{"formula": "a-Si2N2O (1.7 NH2 nm⁻², 3.4 OH nm⁻², 3.4 NH nm⁻²)", "case": "etch step (*NH)2(*O)Si(OH) + HF(g) + H2O(g) → (*NH)(*O)SiF(OH) + *NH2 + H2O(g) (HF breaking the Si-N back bond, with H2O as the proton's relay), at the Si that starts bonded to O at 1.62, O at 1.66, N at 1.70 and N at 1.73 Å, whose 1.73 Å bond breaks, 1.18 nm² cell", "xc": "HSE06-D3(BJ)//r2SCAN+rVV10", "remark": "not checked against measurements; one patch of a glass that a learned potential made; one site of one small amorphous model; the surface is metastable, as it has a lower form", "co-adsorption energy of both molecules before reaction (negative if bound) [eV]": -1.54}